Simulation summary

ordered Mg0.5Zn0.5O (space group Cm), (010) surface, film thickness 6.6 Å
functional: DFT-LDA
EA: 4.09 eV

Si, (110) surface, H-passivated thin film, t = 7.7 Å
functional: rSCAN
EA: 3.51 eV

delta-GaSe, ultrathin sheet, 1-layer-thick film
functional: DFT-LDA
EA: 3.95 eV
measured: GaSe (phase not stated): electron affinity 3.35 eV

bronze-phase TiO2, (001) surface, film thickness 6.3 Å
functional: DFT-LDA
EA: 4.87 eV
measured: TiO2 (phase not stated): electron affinity 4 eV

PbHfO3 (space group Pnma), (001) surface, film thickness 5.8 Å
functional: GGA-PBEsol
EA: 1.91 eV

HgZnSeTe (space group P3m1), (11-20) surface, 8.6 Å film
functional: GGA-PBEsol
EA: 4.29 eV

GaSb, (110) surface, film thickness 17.6 Å
functional: GGA-PBE
EA: 4.09 eV
measured: electron affinity 4.06 eV (single crystal, (110) face, photoelectric threshold minus gap)

ordered Mg0.5Cd0.5Se (space group R3m), (11-20) surface, film thickness 10.8 Å
functional: r2SCAN+rVV10
EA: 3.90 eV